compound, space group, system, theory, remark, result, measured
K2FeF5, Pnma, -, r2SCAN+U, -, density ρ 3.18 g/cm³; decomposition energy ΔEd (compound minus competing phases) -15 meV atom⁻¹, "K2FeF5 (orthorhombic, Pn2_1a, Pna21): density 3.16 g/cm³ (measured density)"
Be7B2C3, R3m, -, PBE, -, average volume per atom 6.8 A^3/atom, -
KCuFeSe2, Cccm, -, r2SCAN, -, heat of formation -0.73 eV per atom, -
Li2ZrF6 (lithium hexafluorozirconate), P42/mnm, -, r2SCAN, -, magnetization M 0.00 μB/atom, -
IrIBr2, C2/m, -, r2SCAN+rVV10, -, average volume per atom 28.3 A^3/atom, -
ordered K0.5Na0.5CrO2, Imma, -, r2SCAN, -, average volume per atom 11.0 A^3/atom, -
RbLi3BeO3, P21, -, r2SCAN, -, density ρ 3.14 g/cm³; decomposition energy ΔEd (compound minus competing phases) 18 meV atom⁻¹; cohesion energy 4.32 eV per atom, -
VPSe3 (vanadium phosphorus triselenide), Cmc21, transition: Néel, r2SCAN fit to orders, -, T_N^MF (total-energy mapping) 709 K; Curie-Weiss temperature from energy mapping -840 K; magnon bandwidth from energy mapping 117 meV; magnon velocity vm by energy-mapping analysis 50.6 km s⁻¹, -
LiBi2SbO6, P2/c, -, HSE06, -, theoretical smallest valence-to-conduction band separation at the same k-point 4.37 eV; density ρ 6.97 g/cm³; decomposition energy ΔEd (compound minus competing phases) 77 meV atom⁻¹, -
Th2TeI2, R-3m, -, PBE, -, density ρ 7.61 g/cm³; decomposition energy ΔEd (compound minus competing phases) 43 meV atom⁻¹; cohesion energy 4.56 eV per atom; density of states at the Fermi energy 0.73 per eV per atom, -
RbCu3O4, P4/mmm, -, r2SCAN, -, maximum local moment m_max 0.53 μB; Js 0.00 T; E(lowest non-FM order) − E(FM) -98 meV per magnetic atom, -
MnI2 (manganese(II) iodide), P42/nmc, -, r2SCAN+rVV10, -, maximum local moment m_max 4.38 μB; Js 0.00 T; E(lowest non-FM order) − E(FM) -64 meV per magnetic atom, "MnI2 (CdI2 type, P-3m1): ordered moment 4.6 μB (for Mn, helimagnetic phase)"
antifluorite lithium sulfide, -, -, HSE06, -, theoretical smallest valence-to-conduction band separation at the same k-point 5.39 eV; density ρ 1.67 g/cm³, density 1.66 g/cm³
CeB2C2, I4/mcm, -, r2SCAN, the magnetic order is undecided, magnetization M 0.20 μB/atom, -
Ca2RuOs2B5, C2, -, r2SCAN, -, average volume per atom 14.0 A^3/atom, -
CaMnO4H3, P-1, -, r2SCAN+U+rVV10, -, density ρ 3.23 g/cm³; decomposition energy ΔEd (compound minus competing phases) 61 meV atom⁻¹, -
BaRh2Be2, I4/mmm, -, r2SCAN, -, average volume per atom 17.0 A^3/atom, -
MgBe5N4, P2/m, -, PBE, -, magnetization M 0.00 μB/atom, -
Sr2CoO3Cl, P4/nmm, -, r2SCAN, -, density ρ 4.82 g/cm³; decomposition energy ΔEd (compound minus competing phases) 7 meV atom⁻¹; cohesion energy 5.01 eV per atom, -
Lu2OsIr3B4, C2, -, r2SCAN, -, density ρ 13.46 g/cm³; cohesion energy 7.01 eV per atom; density of states at the Fermi energy 0.40 per eV per atom, -
CsTaCl6 (cesium hexachlorotantalate), C2/c, -, r2SCAN+rVV10, -, density ρ 3.88 g/cm³; decomposition energy ΔEd (compound minus competing phases) -90 meV atom⁻¹; cohesion energy 4.05 eV per atom, -
CaNb2N2, R-3m, compare: mixture, RPBE, -, volume V from the Hammer–Hansen–Nørskov functional (RPBE) 14.02 A^3/atom; E_form (GGA-RPBE) -0.802 eV per atom, -
KWO3, Pm-3m, -, PBE, -, bulk modulus 203 GPa, -
alpha-molybdenum disilicide, -, -, PBE, -, density ρ 6.20 g/cm³; cohesion energy 5.64 eV per atom; density of states at the Fermi energy 0.08 per eV per atom, "density 6.24 g/cm³ (tetragonal, X-ray density)"